DFT results

NaAl<sub>2</sub>Sb<sub>2</sub>O<sub>6</sub>F (#155) | HSE06 hybrid DFT | calculated E<sub>gap</sub> 4.21 eV
barium manganese oxide Ba<sub>3</sub>Mn<sub>3</sub>O<sub>7</sub> (#9) | HSE06 hybrid DFT | calculated E<sub>gap</sub> 2.58 eV
niobium palladium arsenide Nb<sub>9</sub>PdAs<sub>7</sub> (#174) | r2SCAN meta-GGA | calculated E<sub>gap</sub> 0.00 eV
Al<sub>2</sub>Te<sub>2</sub>S (#9) | r²SCAN+rVV10 | calculated E<sub>gap</sub> 2.78 eV
Cs<sub>26</sub>B<sub>2</sub>P<sub>6</sub>Te<sub>7</sub> (#147) | HSE06 hybrid DFT | calculated E<sub>gap</sub> 0.99 eV
La3B2 (Cmmm) | r2SCAN meta-GGA | calculated E<sub>gap</sub> 0.00 eV
lithium barium gallium antimonide LiBa<sub>4</sub>GaSb<sub>4</sub> (#50) | HSE06 with spin-orbit coupling | calculated E<sub>gap</sub> 0.71 eV
Cr<sub>4</sub>Al intermetallic (#166) | r2SCAN meta-GGA | calculated E<sub>gap</sub> 0.63 eV
NbBi<sub>4</sub> intermetallic (#124) | r²SCAN+rVV10 | calculated E<sub>gap</sub> 0.00 eV
MgAl<sub>2</sub>SbAsSe<sub>4</sub> (#166) | HSE06 hybrid DFT | calculated E<sub>gap</sub> 0.45 eV
Bi2IrTe5 (R-3m) | r²SCAN+rVV10 | calculated E<sub>gap</sub> 0.00 eV
yttrium titanium molybdenum oxide Y<sub>2</sub>Ti<sub>3</sub>Mo<sub>5</sub>O<sub>24</sub> (#1) | r²SCAN+rVV10 | calculated E<sub>gap</sub> 2.50 eV
Ba<sub>2</sub>Sr<sub>2</sub>MnFeTa<sub>2</sub>O<sub>12</sub> (#12) | HSE06 hybrid DFT | calculated E<sub>gap</sub> 2.96 eV
barium bismuth iron oxide Ba<sub>2</sub>BiFeO<sub>6</sub> (#225) | r²SCAN+U | calculated E<sub>gap</sub> 0.44 eV
Bi<sub>4</sub>As<sub>2</sub>S<sub>3</sub> (#164) | HSE06+D3 (remark: without spin-orbit coupling) | calculated E<sub>gap</sub> 0.00 eV
Mn2BeC (R-3m) | r2SCAN meta-GGA | calculated E<sub>gap</sub> 0.00 eV
barium palladium aluminum oxide BaPdAl<sub>2</sub>O<sub>5</sub> (#5) | r2SCAN meta-GGA | calculated E<sub>gap</sub> 0.79 eV
MgNi2Pd9Te2 (C2/m) | r2SCAN meta-GGA | calculated E<sub>gap</sub> 0.00 eV
copper ruthenium oxide Cu<sub>3</sub>RuO<sub>5</sub> (#2) | r2SCAN meta-GGA | calculated E<sub>gap</sub> 0.00 eV
LiMnMoO4F (Cc) | HSE06 hybrid DFT | calculated E<sub>gap</sub> 3.45 eV
bismuth copper aluminum sulfide Bi<sub>2</sub>CuAlS<sub>5</sub> (#36), spin-restricted | r²SCAN+rVV10 | calculated E<sub>gap</sub> 0.62 eV
BiIr2O6 (P-31m) | r2SCAN meta-GGA | calculated E<sub>gap</sub> 0.29 eV
SnWO4 (Pnna) | HSE06 hybrid DFT | calculated E<sub>gap</sub> 2.39 eV; vs experimental value: band gap = 1.7 eV (α, approximate)
bismuth zinc titanium oxide Bi<sub>2</sub>ZnTiO<sub>6</sub> (#149) | G0W0 with spin-orbit coupling | calculated E<sub>gap</sub> 3.07 eV
Rb<sub>3</sub>SbTe<sub>3</sub>Se (#160) | G0W0 with spin-orbit coupling | calculated E<sub>gap</sub> 2.03 eV
strontium lanthanum tungsten oxide SrLa<sub>2</sub>WO<sub>7</sub> (#14) | HSE06 hybrid DFT | calculated E<sub>gap</sub> 4.64 eV
copper manganese chromium oxide CuMnCrO<sub>4</sub> (#74) | HSE06 hybrid DFT | calculated E<sub>gap</sub> 0.98 eV
zinc tungsten oxide Zn<sub>3</sub>WO<sub>6</sub> (#15) | r2SCAN meta-GGA | calculated E<sub>gap</sub> 2.67 eV
scandium magnesium silicide Sc<sub>5</sub>MgSi (#15) | r2SCAN meta-GGA | calculated E<sub>gap</sub> 0.00 eV
potassium calcium yttrium telluride K<sub>3</sub>CaY<sub>3</sub>Te<sub>7</sub> (#160) | HSE06 hybrid DFT | calculated E<sub>gap</sub> 1.14 eV
CeMnFeB6 (Imm2) | HSE06 hybrid DFT | calculated E<sub>gap</sub> 0.00 eV
lead oxide Pb<sub>2</sub>O<sub>3</sub> (#14) | r²SCAN+rVV10 | calculated E<sub>gap</sub> 1.42 eV